Calculated properties

Formula  Symmetry  System  Method  Calculated smallest direct gap [eV]  observed
rhombohedral copper gallium sulfide  R3̄m, #166  -  HSEsol  2.420  CuGaS2 (chalcopyrite, I-42d): band gap 2.5 eV (298 K, direct)
cadmium telluride  -  -  DFT-PBEsol  0.625  band gap 1.45 eV (cubic)
rhombohedral GeSiC₂  R3m, #160  -  AM05  1.955  -
trigonal MgBeSe₂  P3m1, #156  -  DFT-HSE06  3.683  -
B3 zinc oxide  -  at p = 10 GPa  GW (G₀W₀@PBEsol)  1.997  ZnO (zinc blende, F-43m) at ambient pressure: band gap 3.27 eV
hexagonal zinc sulfide  -  -  r²SCAN+rVV10  2.839  band gap 3.91 eV (2H, 2 K, gap at Gamma)
trigonal BaAlGeH  P3m1, #156  -  DFT-HSE06  1.732  -
moissanite-6H (silicon carbide)  -  uniaxial [0001] strain of +3%  PBE0@PBE  4.742  unstrained SiC (cubic, F-43m): smallest direct gap 6.0 eV (300 K)
tetragonal KLiTe  P4/nmm, #129  at p = 1 GPa  mBJ+SOC  3.928  -
gallium nitride  -  -  DFT-PBE  1.981  band gap 3.4 eV (hexagonal)
trigonal Al₂PSb  P3m1, #156  at p = 0.5 GPa  HSE06@PBE  0.908  -
aluminum arsenide  -  uniaxial [111] strain of +0.5%  GW (G₀W₀@PBE)  2.943  unstrained AlAs (zinc blende, F-43m): smallest direct gap 3.03 eV (300 K)